DFT results

TaRhTe4 [Pmn21] | r²SCAN+rVV10 | calculated bandgap: 0.00 eV
Ni2Ge [Pnma] | DFT-LDA | mass density: 9.48 g cm⁻³ | density of states at the Fermi level: 0.52 per eV per atom
ThMg2Pd5(114) surface [#139] | r2SCAN meta-GGA | r2SCAN E_ads(CH4, molecular): -0.24 eV
NaCaTa2O6(110) surface [#65] | r2SCAN meta-GGA | surface energy γ: 1.41 J/m2
NbVC2 [#166] | r2SCAN meta-GGA | mass density: 6.89 g cm⁻³ | ΔE vs. competing phases: 86 meV/atom | cohesive energy: 7.11 eV/atom | density of states at the Fermi level: 0.40 per eV per atom
Zr6ZnO [#2] | r2SCAN meta-GGA | atomic volume: 19.6 A^3/atom
CuPbAs [P-6m2] | r2SCAN meta-GGA | incompressibility: 72 GPa
Zr3GaO [#63] | DFT-LDA | incompressibility: 165 GPa
Pr2AuP3(110) surface [#62] | r2SCAN meta-GGA | vacuum work function: 3.28 eV
monoclinic arsenic triselenide [#14] | HISS | calculated E_g (HISS): 2.30 eV | calculated HISS minimum direct gap minus fundamental gap: 0.24 eV; vs experimental value: band gap 1.85 eV
wurtzite BeO [P63mc] | r²SCAN+rVV10 | E_form: -3.02 eV/atom; vs experimental value: formation enthalpy -609.4 kJ/mol (bromellite, 298.15 K)
Zr2Nb2Pt [#139] | r2SCAN meta-GGA (remark: 33% if the elements aren't told apart) | percentage area of the main crystallographic form in the equilibrium habit: 25 %